First-principles data

When the reaction GeCl2(g) + H* → GeHCl2* (insertion in a surface bond) at a surface Ge atom on H-covered Ge(111) (1.25 nm² cell) is calculated with HSE06-D3(BJ)//r2SCAN+rVV10 (remark: not checked against measurements), the activation barrier (from the adsorbed state) is 1.06 eV, the transition-state energy (relative to the separated reactants) is 0.39 eV, the reverse barrier is 1.72 eV and the overall barrier (largest rise from any state to a later one) is 1.06 eV.

When the reaction C2H5* + H* → C2H6(g) (recombinative desorption) at a threefold atom at the trench's edge and the dimer atom that it bears (In-C2H5 and As-H) on otherwise clean InAs(001)-β2(2×4) (2.96 nm² cell) is calculated with rev-vdW-DF2//r2SCAN+rVV10 (remark: r2SCAN+rVV10 missed its lab check on barriers; a higher saddle may lie on the way), the activation barrier is 1.49 eV and the reverse barrier (from the adsorbed products) is 2.18 eV.

We ran rev-vdW-DF2//r2SCAN+rVV10 on the reaction O-H* + O-B(OEt)2* → (O)2B(OEt)* + EtOH (later ligand exchange; following O-H* + B(OEt)3 → O-B(OEt)2* + EtOH; the grafted B is bonded to one O of the surface) on amorphous SiO2 with a surface OH density of 4.1 nm⁻² (simulation cell of area 1.45 nm²) (remark: r2SCAN+rVV10 missed its lab check on barriers; one patch of a glass that a learned potential made) and found that its activation barrier is 0.91 eV, its reverse barrier (from the adsorbed products) is 0.25 eV and its overall barrier (largest rise from any state to a later one, desorption included) is 1.03 eV.

When the reaction Ga(CH3)2* + H* → GaCH3* + CH4(g) (elimination from an adsorbed fragment; the group's CH3 leaves with the other site's H, and its Ga atom bonds to that site) at the two atoms of one dimer (Si-Ga(CH3)2 and Si-H) on (2×1)-reconstructed Si(001) slab with the remaining surface sites capped by H atoms (simulation cell of area 2.36 nm²) is calculated with HSE06-D3(BJ)//r2SCAN+rVV10 with a CCSD(T) cluster correction (remark: not checked against measurements), the activation barrier is 2.25 eV and the reverse barrier (from the adsorbed products) is 1.36 eV.

We ran HSE06-D3(BJ)//r2SCAN+rVV10 on the etch step (*N)2SiF2 + HF(g) → (*N)SiF3 + *NH (HF breaking the Si-N back bond; once the site has reacted with 1 HF) on β-Si3N4(10-10) (NH2: 4.5 nm⁻², NH: 4.5 nm⁻²) (in-plane cell area of 1.32 nm²) (remark: r2SCAN+rVV10 missed its lab check on barriers) and found that its activation barrier (from the adsorbed state) is 1.98 eV, its transition-state energy (relative to the separated reactants) is 1.11 eV and its reverse barrier is 2.15 eV.

When the reaction Sn(NMe2)4 → Sn(NMe2)3* + NMe2* (dissociative adsorption) on bare m-ZrO2(-111) (simulation cell of area 1.33 nm²) is calculated with HSE06-D3(BJ)//r2SCAN+rVV10 (remark: r2SCAN+rVV10 missed its lab check on barriers), the activation barrier (from the adsorbed state) is 0.33 eV, the transition-state energy (relative to the separated reactants) is -3.09 eV, the reverse barrier is 0.04 eV and the overall barrier (largest rise from any state to a later one) is 0.33 eV.

We ran HSE06-D3(BJ)//r2SCAN+rVV10 on the reaction NH3(g) → NH2* + H* (dissociative adsorption; NH2 goes to the Ga atom and H to the As atom) at two bonded surface atoms (bare Ga and bare As) on clean (110) surface of GaAs (surface supercell of 1.35 nm²) (remark: r2SCAN+rVV10 missed its lab check on barriers) and found that its activation barrier (from the adsorbed state) is 2.22 eV, its transition-state energy (relative to the separated reactants) is 0.86 eV and its reverse barrier is 1.05 eV.

We ran r2SCAN+rVV10 on the reaction N-H* + AlMe3 → N-AlMe2* + CH4 (first ligand exchange) on aminated monoclinic HfO2(001), with 3.8 bridging NH2 and 3.8 bridging OH per nm² (simulation cell of area 1.06 nm²) (remark: this method missed its lab check on barriers) and found that its activation barrier (from the adsorbed state) is 1.05 eV, its transition-state energy (relative to the separated reactants) is -0.59 eV and its reverse barrier (from the adsorbed products) is 1.84 eV.

When the etch step (*GeH)(*Si)2Si(OH) + HCl(g) → (*GeH)(*Si)2SiCl + H2O(g) (HCl replacing OH) on (100)-oriented Si0.5Ge0.5 with every surface dimer passivated as Si–OH and Ge–H, on alternate sides of the dimer row (Si site with initial bond lengths Si–O 1.66 Å, Si–Si 2.35 and 2.36 Å, Si–Ge 2.47 Å, cleavage of the 1.66 Å bond, 1.22 nm² surface cell) is calculated with HSE06-D3(BJ)//r2SCAN+rVV10 with a ωB97M-V cluster correction (remark: r2SCAN+rVV10 missed its lab check on barriers; one random arrangement of the alloy), the activation barrier (from the adsorbed state) is 0.79 eV, the transition-state energy (relative to the separated reactants) is 0.38 eV and the reverse barrier (from the adsorbed products) is 1.02 eV.

We ran r2SCAN+rVV10 on the reaction Se-Se + HBr → Se-Br + H-Se of one molecule with one Se-Se bond in glassy GeSe2 (for the bond with the lowest-lying transition state identified) (remark: barely checked against measurements; a learned potential made the glass; probably about 0.2 eV too low, to judge by coupled cluster on molecules) and found that its activation barrier (from the molecule's lowest state beside the bond) is 1.13 eV.

We ran RPBE//r2SCAN+rVV10 on the reaction CoCp(CO)2 → Co(C5H5)(CO)* + CO* (dissociative adsorption) on bare Ag(111) facet (surface supercell of 1.15 nm²) (remark: r2SCAN+rVV10 missed its lab check on barriers) and found that its activation barrier (from the adsorbed state) is 1.16 eV, its transition-state energy (relative to the separated reactants) is 1.68 eV, its reverse barrier is 0.17 eV and its overall barrier (largest rise from any state to a later one) is 1.68 eV.

We ran r2SCAN+rVV10 on the reaction B-N + HCl → B-Cl + H-N of one molecule with one B-N bond in amorphous sp²-bonded BN (at the bond with the lowest transition state found) (remark: barely checked against measurements; the glass is a bond-switching model; probably about 0.2 eV too low, to judge by coupled cluster on molecules; the molecule may have easier ways to react) and found that its activation barrier (from the molecule's lowest state beside the bond) is 0.02 eV.